First-principles data

Task: estimate the PBEsol ΔSCF on r2SCAN+rVV10 geometries result for a surface O atom (bonded to 2 Hf, and to Hf of the adsorbate; level with the adsorbate-free surface's top heavy atom) beside reacted HfCp(NMe2)3 (turned into C11H24HfN3 (with H from the slab, on Hf and O)) on hydroxylated monoclinic HfO2(001), with 7.6 bridging OH per nm² (coverage 0.95 per nm²) (remark: its lab check passed, but had no case like this; other products may be lower).
Answer: core-level O 1s binding energy (from the vacuum level of the adsorbate-free surface, calibrated to one measured line) 535.31 eV and core-level O 1s binding-energy shift (relative to the substrate's own line) -0.09 eV

Task: estimate the HSE06 ΔSCF on r2SCAN+rVV10 geometries result for an O atom (in O2; bonded to O) of reacted O3 (split into H2NO (with NH2 from the slab, with no bond to the surface) and O2 (on Ga)) on GaN(10-10), with one NH2 on each top Ga and one H on each top N (coverage 1.01 per nm²) (remark: its lab check passed, but had no case like this; other products may be lower; less sure, as electrons probably drifted into a level that the hole pulls down).
Answer: core-level O 1s binding energy (from the vacuum level of the adsorbate-free surface, calibrated to one measured line) 536.35 eV

Q: What does RPBE ΔSCF on r2SCAN+rVV10 geometries give for an O atom (in OH; bonded to H, and to Ti of the surface) of the adsorbed product of the step H2O → OH* + H* (H2O dissociates at a bond to H) on bare TiN(100) (coverage 0.86 per nm²) (remark: its lab check passed, but had no case like this; the product may have lower forms)?
A: The core-level O 1s binding energy (from the Fermi level, calibrated to one measured line) is 530.64 eV.

Task: estimate the RPBE ΔSCF on r2SCAN+rVV10 geometries result for an O atom (in C5MoO5; bonded to C; one of 5 alike) of reacted Mo(CO)6 (split into C5MoO5 (on O) and CO (on W)) on W(110), with half a layer of O in threefold hollows (2×1) (coverage 0.88 per nm²) (remark: its lab check passed, but had no case like this; other products may be lower).
Answer: core-level O 1s binding energy (from the Fermi level, calibrated to one measured line) 532.44 eV

Q: What does r2SCAN ΔSCF on r2SCAN+rVV10 geometries give for a surface O atom (bonded to H and Ti, and to Ti of the adsorbate; donating an H bond to O; 0.3 Å below the adsorbate-free surface's top heavy atom) beside the adsorbed product of the step O-TiF3* + H2O → O-TiF2(OH)* + HF (earlier: TiF4 binds at O-H and loses F as HF) on OH-terminated anatase TiO₂(001) (4.7 terminal OH nm⁻²) (0.78 nm⁻² coverage) (remark: its lab check passed, but had no case like this; the real surface's full reconstruction is left out; the product may have lower forms)?
A: The core-level O 1s binding energy (from the vacuum level of the adsorbate-free surface, calibrated to one measured line) is 536.60 eV, the core-level O 1s binding-energy shift (relative to the substrate's own line) is 0.95 eV, the initial-state part of the O 1s shift (relative to the substrate's own line) is -0.09 eV and the final-state (screening) part of the O 1s shift (relative to the substrate's own line) is 1.04 eV.

Q: What does r2SCAN ΔSCF on r2SCAN+rVV10 geometries give for an O atom (in Cl2MoO2; bonded to Mo, and to Si of the surface) of reacted MoO2Cl2 (turned into Cl3MoO2 (with Cl from the slab, on Si)) on Si0.5Ge0.5(100)-(2×1), with one Cl on each dimer atom (coverage 0.82 per nm²) (remark: its lab check passed, but had no case like this; one random arrangement of the alloy; other products may be lower; less sure, as electrons probably drifted into a level that the hole pulls down)?
A: The core-level O 1s binding energy (from the vacuum level of the adsorbate-free surface, calibrated to one measured line) is 536.74 eV.

Q: What does r2SCAN ΔSCF on r2SCAN+rVV10 geometries give for a surface O atom (bonded to Ta, and to Al of the adsorbate; 1.2 Å below the adsorbate-free surface's top heavy atom) beside the adsorbed product of the step O-H* + O-AlMe2* → (O)2AlMe* + CH4 (earlier: AlMe3 monomer binds at O-H and loses Me as CH4) on non-crystalline Ta₂O₅ carrying 4.7 OH per nm² of surface (0.79 nm⁻² coverage) (remark: its lab check passed, but had no case like this; one small patch, and a learned potential made the glass; the surface is metastable, as it has a lower form; the product may have lower forms)?
A: The core-level O 1s binding energy (from the vacuum level of the adsorbate-free surface, calibrated to one measured line) is 534.66 eV, the core-level O 1s binding-energy shift (relative to the substrate's own line) is -0.58 eV, the initial-state part of the O 1s shift (relative to the substrate's own line) is -0.96 eV and the final-state (screening) part of the O 1s shift (relative to the substrate's own line) is 0.38 eV.

Q: What does PBEsol ΔSCF on r2SCAN+rVV10 geometries give for a surface O atom (bonded to Si, and to C of the adsorbate; 1.7 Å below the adsorbate-free surface's top heavy atom) beside reacted CF2 (inserted into a surface Si-O bond) on amorphous SiO₂ with 4.1 F atoms/nm² (0.69 nm⁻² coverage) (remark: its lab check passed, but had no case like this; one small patch, and a learned potential made the glass; the surface is metastable, as it has a lower form; other products may be lower)?
A: The core-level O 1s binding energy (from the vacuum level of the adsorbate-free surface, calibrated to one measured line) is 539.32 eV and the core-level O 1s binding-energy shift (relative to the substrate's own line) is 0.55 eV.

Task: estimate the PBEsol ΔSCF on r2SCAN+rVV10 geometries result for a surface O atom (bonded to Ga and In, and to Sn of the adsorbate; 0.4 Å below the adsorbate-free surface's top heavy atom) beside the adsorbed product of the step O-Sn(iPr)(NMe2)2* + H2O → O-Sn(iPr)(NMe2)(OH)* + HNMe2 (earlier: Sn(iPr)(NMe2)3 binds at O-H and loses NMe2 as HNMe2) on non-crystalline InGaZnO₄ carrying 6.9 OH per nm² of surface (0.86 nm⁻² coverage) (remark: its lab check passed, but had no case like this; one small patch, and a learned potential made the glass; the surface is metastable, as it has a lower form; the product may have lower forms).
Answer: core-level O 1s binding energy (from the vacuum level of the adsorbate-free surface, calibrated to one measured line) 534.95 eV and core-level O 1s binding-energy shift (relative to the substrate's own line) 0.31 eV

Task: estimate the HSE06 ΔSCF on r2SCAN+rVV10 geometries result for an O atom (in C9H21O3Ti; bonded to C and Ti, and to Zr of the surface) of the adsorbed product of the step O-H* + Ti(OiPr)4 → O-Ti(OiPr)3* + iPrOH on hydroxylated monoclinic ZrO2(001), with 7.5 bridging OH per nm² (coverage 0.93 per nm²) (remark: its lab check passed, but had no case like this; the product may have lower forms).
Answer: core-level O 1s binding energy (from the vacuum level of the adsorbate-free surface, calibrated to one measured line) 536.19 eV and core-level O 1s binding-energy shift (relative to the substrate's own line) 1.14 eV

Task: estimate the RPBE ΔSCF on r2SCAN+rVV10 geometries result for an O atom (in C5MoO5; bonded to C and Mo) of reacted Mo(CO)6 (split into C5MoO5 (on Pt) and CO (on Pt)) on bare Pt(111) (coverage 0.94 per nm²) (remark: its lab check passed, but had no case like this; other products may be lower).
Answer: core-level O 1s binding energy (from the Fermi level, calibrated to one measured line) 530.83 eV

Task: estimate the r2SCAN ΔSCF on r2SCAN+rVV10 geometries result for an O atom (in OH; bonded to H, and to 3 Ag of the surface) of the adsorbed product of the step H2O → OH* + H* (H2O dissociates at a bond to H) on bare Ag(111) (coverage 0.87 per nm²) (remark: the product may have lower forms).
Answer: core-level O 1s binding energy (from the Fermi level, calibrated to one measured line) 530.17 eV